Computed values

[DFT-PBEsol] wurtzite GaN co-doped with Zn (16.7% of cation sites) and Si (16.7% of cation sites), (0001) film, in-plane biaxial strain -2%, a single quasi-random Ga32Zn8Si8N48 configuration (remark: the same calculation in r2SCAN+rVV10 missed its lab check): optical permittivity perpendicular to c = 5.67, optical permittivity along c = 6.02
[ωB97X-D3(BJ)] gaseous BH3(PH3)⁺, doublet, cation of: trihydrido(phosphine)boron: highest Hirshfeld spin population on one lone H on the central B = 0.17, Hirshfeld spin population on the phosphine ligand = 0.11
[r²SCAN+rVV10] F-terminated m-ZrO2(-111) (18.0 F nm⁻²), top Zr atom (originally bonded to already come out onto the surface, 6.4 Å from its site, and has 6 F) carrying 3 I (the surface has 3 F fewer), restructured surface, 1.33 nm² supercell (remark: the surface has many rebuilt forms, and lower ones may exist; the surface is metastable, as it has a lower form): Bader charge of the Zr atom = 2.29 e, total Bader charge of the ligands = -1.47 e, outward displacement of the Zr atom = 0.03 Å, length of the Zr atom's shortest bond to the surface = 2.19 Å, number of the Zr atom's remaining bonds to the surface = 3
[DFT-r2SCAN] amorphous oxide of In and Zn in the atomic ratio 1:3, Zn atom (bonded to 4 O; 3.62 Å from the defect) at an O vacancy holding one H (charge -1; as H on metal; the missing O was bonded to 3 In and 1 Zn; nearest metals In at 1.7 Å, Zn at 2.0 Å, Zn at 2.2 Å, Zn at 2.7 Å and Zn at 3.0 Å) (remark: not checked against measurements; a learned potential made the glass; it may ionize in a larger cell; metals trap two of the electrons, and in HSE06 such forms are almost never as stable as charge +1; without the cell's charged background, about 0.2 eV higher per unit of positive charge; with the core hole its sign may differ): initial-state Zn 1s binding-energy shift (relative to its element's mean in the defect-free film) = -0.09 eV, initial-state Zn 1s binding-energy shift (relative to the same atom without the defect) = 0.22 eV
[ωB97M-V//ωB97X-D3(BJ)] gaseous CoOBr2, name: dibromooxocobalt (remark: spin-contaminated): Br 4p share of the orbital emptied by vertical ionization = 97 %, root-mean-square radius of the orbital emptied by vertical ionization = 2.4 Å
[ωB97M(2)//PBE0-D3(BJ)] the gas-phase reaction SnH2(NH3) → SnH2 + NH3 (remark: not checked against measurements): bond dissociation enthalpy at 298 K = 83.2 kJ/mol
[DFT (LDA)] rock salt GaN with Mg on 12.5% of the cation sites and compensating vacancies on 4.17% of the N sites, stress-free, one quasi-random Ga42Mg6N46 cell (remark: the same calculation in r2SCAN+rVV10 missed its lab check): energy relative to the wurtzite phase = 585.5 meV per formula unit
[transition-state theory on r²SCAN+rVV10] amorphous Si3N4 with 4.3 NH2 and 4.3 NH per nm², H2O adsorbed on a full inhibitor layer of CF3COOH (bound by CF3COOH + NH2* → C2O2F3* + NH3; 3.4 per nm²), 1.16 nm² cell, gas at 10 Pa (remark: this method missed its lab check on layers' densities and losses; one patch of a glass that a learned potential made; the slab has a lower form): log10 of the equilibrium fractional coverage by the intact molecule, ignoring reactions (250 °C) = -5.6
[r²SCAN+rVV10//rev-vdW-DF2] reaction Si2H6* → 2 SiH3* on Si-terminated C49-TiSi2(021) (axes a < c < b) (remark: the same calculation in rev-vdW-DF2 missed its lab check; the path may rise further; only an estimate, as no saddle converged; further bonds break past the saddle): activation barrier from the adsorbed reactant = 0.18 eV, energy of the transition state relative to the gas-phase reactant = -0.16 eV
[ωB97M-V/C-PCM//B3LYP-D4] formation of H2O and GeH3Cl from HCl and GeH3(OH) in aqueous solution, undissociated solutes at 1 mol L⁻¹ in pure water, no explicit solvent molecules (remark: checked against only a few measurements): Gibbs energy of reaction at 25 °C = -43.8 kJ/mol
[DFT-HSE06] anatase (TiO2), interstitial silicon (Si_i) diffusion, path: the lowest for long-range travel, charge +4 (remark: not checked against measurements): lowest principal value of the saddle's elastic dipole less the ground state's orientation average (positive if it expands the crystal) = -4.5 eV, middle principal value of the saddle's elastic dipole less the ground state's orientation average (positive if it expands the crystal) = -2.4 eV, highest principal value of the saddle's elastic dipole less the ground state's orientation average (positive if it expands the crystal) = -0.2 eV
[r²SCAN-D4//ωB97X-D3(BJ)] the gas-phase dissociative electron attachment e⁻ + Ir(allyl)(CO)2 → Ir(allyl)(CO)⁻ + CO (remark: not checked against measurements): thermochemical threshold energy at 0 K = 1.45 eV
[HSEsol] monoclinic HfO2 [P21/c], Au on Hf's site, in its lowest form at each charge (remark: the supercell may bias an open shell's anisotropy; not checked against measurements): slope of the formation energy with tensile biaxial strain in the (001) plane (charge +2, Fermi level at the valence band top) = 81 meV/%, slope of the formation energy with tensile strain under uniaxial stress along [100] (charge +2, Fermi level at the valence band top) = 88 meV/%
[optB88-vdW//rev-vdW-DF2] Al(C2H5)2(MeCp) adsorbed on Al/Sc-terminated Al3Sc(111) (remark: the same calculation in rev-vdW-DF2 missed its lab check on binding energies): harmonic free energy of adsorption at 10 Pa (200 °C) = -0.31 eV, harmonic free energy of adsorption at 10 Pa (300 °C) = -0.01 eV, harmonic free energy of adsorption at 10 Pa (400 °C) = 0.29 eV
[rev-vdW-DF2] (2×1)-reconstructed Si(100) surface with each dimer atom capped by a single H, band of the Si-H stretch of SiH bonded to three Si (2 modes per cell) at the reacting site after the step Si-H* + Si(nPr)Cl3 → Si-Si(nPr)Cl2* + HCl, cell area 1.2 nm² (remark: the product may have lower forms): harmonic wavenumber (intensity-weighted mean) = 2102 cm-1
[LAK on r²SCAN geometries] amorphous oxide of In and Ga in the atomic ratio 1:1, O atom (bonded to 3 In and 1 Ga at 1.85 to 2.24 Å), defect-free, melt-quenched sample 1 (remark: such values missed their lab check; a learned potential made the glass): quadrupole coupling C_Q of ¹⁷O = 4.37 MHz